DFT results

r²SCAN predicts that the (101) surface of NiCuZn<sub>2</sub> [P4/mmm] (spin polarisation off) has an E<sub>surf</sub> of 1.60 J/m2.

r²SCAN predicts that the (11-22) surface of CuSb [P63/mmc] has an E<sub>surf</sub> of 0.64 J/m2.

r²SCAN predicts that the (0001) surface of CsDyTe2 [R-3m] has an E<sub>surf</sub> of 0.36 J/m2.

r2SCAN+rVV10 gives the (100) surface of In<sub>14</sub>NbTe<sub>14</sub> [P-1] (remark: may be polar) an E<sub>surf</sub> of 0.29 J/m2.